Crystal & Symmetry & System & Method & Result \\
\hline
hcp zinc metal & - & - & WC & ρλ figure of merit for c-axis transport 6.847 10⁻¹⁶ Ω m² \\
SrAl$_{2}$Ga$_{2}$ & P$\bar{3}$m1, no. 164 & - & r²SCAN & ρλ figure of merit for c-axis transport 21.99 10⁻¹⁶ Ω m² \\
CsCl-type MgPd & Pm-3m & +2% biaxial strain in the (001) plane, other dimensions held & r²SCAN & ρλ figure of merit for c-axis transport 8.735 10⁻¹⁶ Ω m²; direction-averaged in-plane stress σ$_{ip}$ (positive for tension) 3.432 GPa \\
AgCuAl$_{2}$ & P3m1, no. 156 & - & r²SCAN & ρλ figure of merit for c-axis transport 12.64 10⁻¹⁶ Ω m² \\
CoNiSi$_{4}$ & P4/mmm, no. 123 & - & r²SCAN & ρλ figure of merit for c-axis transport 15.87 10⁻¹⁶ Ω m² \\
Pt$_{2}$Al$_{3}$ & P$\bar{3}$m1, no. 164 & +1% [0001] uniaxial strain, lateral dimensions fixed & GGA-PBEsol & ρλ figure of merit for c-axis transport 27.46 10⁻¹⁶ Ω m²; total energy per atom referenced to zero strain 1.503 meV atom⁻¹; tension-positive uniaxial stress 3.013 GPa \\
TaWGe4 & P4/mmm & - & r²SCAN & ρλ figure of merit for c-axis transport 45.19 10⁻¹⁶ Ω m² \\
hexagonal tungsten monocarbide & - & under an applied pressure of 5 GPa & r²SCAN & ρλ figure of merit for c-axis transport 31.16 10⁻¹⁶ Ω m² \\
ZrTaCu$_{2}$ & P$\bar{6}$m2, no. 187 & - & r²SCAN & ρλ figure of merit for c-axis transport 20.44 10⁻¹⁶ Ω m² \\
TiNb$_{2}$Al & P4/mmm, no. 123 & - & r²SCAN & ρλ figure of merit for c-axis transport 10.18 10⁻¹⁶ Ω m² \\
CaPd$_{2}$P$_{2}$ & I4/mmm, no. 139 & - & GGA-PBEsol & ρλ figure of merit for c-axis transport 9.466 10⁻¹⁶ Ω m² \\
TaHf$_{2}$C$_{3}$ & P$\bar{3}$m1, no. 164 & lattice fixed to that of TaNb$_{2}$C$_{3}$ & GGA-PBEsol & ρλ figure of merit for c-axis transport 11.60 10⁻¹⁶ Ω m² \\
AlB2-type zirconium boride & P6/mmm, no. 191 & - & GGA-PBE & ρλ figure of merit for c-axis transport 25.26 10⁻¹⁶ Ω m² \\
B2 IrAl & Pm$\bar{3}$m, no. 221 & -1.5% biaxial strain in (001), no Poisson relaxation & GGA-PBEsol & ρλ figure of merit for c-axis transport 19.26 10⁻¹⁶ Ω m²; total energy per atom referenced to zero strain 10.85 meV atom⁻¹; direction-averaged in-plane stress σ$_{ip}$ (positive for tension) -8.904 GPa \\
CaCu2Sb2 & P-3m1 & - & GGA-PBEsol & ρλ figure of merit for c-axis transport 19.30 10⁻¹⁶ Ω m² \\
TaTiMo & I4mm, no. 107 & - & GGA-PBEsol & ρλ figure of merit for c-axis transport 11.33 10⁻¹⁶ Ω m² \\
Sc$_{2}$Si & P6$_{3}$/mmc, no. 194 & - & GGA-PBEsol & ρλ figure of merit for c-axis transport 5.608 10⁻¹⁶ Ω m² \\
alpha-Ta2C & P-3m1 & -3.6% biaxial strain in the (0001) plane, other dimensions held & r²SCAN & ρλ figure of merit for c-axis transport 19.75 10⁻¹⁶ Ω m²; total energy per atom referenced to zero strain 81.80 meV atom⁻¹; direction-averaged in-plane stress σ$_{ip}$ (positive for tension) -28.54 GPa \\
MoGeSi & I4mm & - & DFT-LDA & ρλ figure of merit for c-axis transport 42.05 10⁻¹⁶ Ω m² \\
HfTaC$_{2}$ & P4/mmm, no. 123 & 1:1 superlattice & GGA-PBE & ρλ figure of merit for c-axis transport 9.044 10⁻¹⁶ Ω m² \\
BaAg$_{2}$As$_{2}$ & I4/mmm, no. 139 & - & GGA-PBEsol & ρλ figure of merit for c-axis transport 16.98 10⁻¹⁶ Ω m² \\
TiTaSi2 & P4/mmm & - & r²SCAN & ρλ figure of merit for c-axis transport 8.972 10⁻¹⁶ Ω m² \\
YSi$_{2}$ (yttrium disilicide) & R$\bar{3}$m, no. 166 & lattice fixed to that of CaSi$_{2}$ & GGA-PBEsol & ρλ figure of merit for c-axis transport 26.49 10⁻¹⁶ Ω m² \\
delta-Al$_{3}$Ni$_{2}$ & - & - & GGA-PBEsol & ρλ figure of merit for c-axis transport 18.82 10⁻¹⁶ Ω m² \\
rock-salt hafnium monocarbide & Fm$\bar{3}$m, no. 225 & [001] axis strained uniaxially by -3% & GGA-PBE & ρλ figure of merit for c-axis transport 28.03 10⁻¹⁶ Ω m²; total energy per atom referenced to zero strain 18.48 meV atom⁻¹; tension-positive uniaxial stress -16.61 GPa \\
HfWCN & P3m1, no. 156 & lattice fixed to that of NbWCN & r²SCAN & ρλ figure of merit for c-axis transport 130.6 10⁻¹⁶ Ω m² \\
TaTi$_{2}$C$_{3}$ & P$\bar{3}$m1, no. 164 & lattice fixed to that of ZrTi$_{2}$C$_{3}$ & GGA-PBEsol & ρλ figure of merit for c-axis transport 11.79 10⁻¹⁶ Ω m² \\
WSiAs & P4/nmm, no. 129 & lattice fixed to that of NbSiAs & GGA-PBEsol & ρλ figure of merit for c-axis transport 12.53 10⁻¹⁶ Ω m² \\
BaIn$_{4}$ & I4/mmm, no. 139 & - & GGA-PBEsol & ρλ figure of merit for c-axis transport 52.95 10⁻¹⁶ Ω m² \\
TiTa2C3 & I4/mmm & - & GGA-PBEsol & ρλ figure of merit for c-axis transport 8.495 10⁻¹⁶ Ω m² \\
L11 PtCu & R$\bar{3}$m, no. 166 & +3% equibiaxial strain in (0001) & GGA-PBEsol & ρλ figure of merit for c-axis transport 18.04 10⁻¹⁶ Ω m²; total energy per atom referenced to zero strain 27.63 meV atom⁻¹; direction-averaged in-plane stress σ$_{ip}$ (positive for tension) 10.50 GPa \\
LaIrSi$_{3}$ & I4mm, no. 107 & +2% equibiaxial strain in (001) & GGA-PBEsol & ρλ figure of merit for c-axis transport 17.08 10⁻¹⁶ Ω m²; total energy per atom referenced to zero strain 9.894 meV atom⁻¹; direction-averaged in-plane stress σ$_{ip}$ (positive for tension) 4.299 GPa \\